Computed values

1. monoclinic Cd2MgSeTe2 in C2: optPBE-vdW CBM effective mass 0.06 m_0
2. orthorhombic Ba2CdS3 in Immm: GLLB-SC CBM effective mass 0.38 m_0
3. KCdP in P63/mmc: DFT-r2SCAN CBM effective mass 0.08 m_0
4. cubic MgZrIrTl in F-43m: TM CBM effective mass 1.07 m_0
5. CdSnSSe in P-6m2: HISS+SOC CBM effective mass 0.12 m_0
6. BeZn5Se6 in P3m1: DFT-HSE06 CBM effective mass 0.15 m_0
7. rhombohedral Y2TeH4 in R-3m: DFT-HSE06 (remark: doubtful) CBM effective mass 0.98 m_0
8. orthorhombic La2In2O2Se3S in Pmc2_1: DFT-PBEsol CBM effective mass 0.30 m_0
9. ScZn3InO6 in R3m: DFT-r2SCAN CBM effective mass 0.26 m_0
10. monoclinic InAlPSb in Cm: MGGAC CBM effective mass 0.37 m_0
11. trigonal CsSiO6I in P312: DFT-r2SCAN CBM effective mass 0.68 m_0
12. tetragonal CdBeSSe in P-4m2: TASK CBM effective mass 0.25 m_0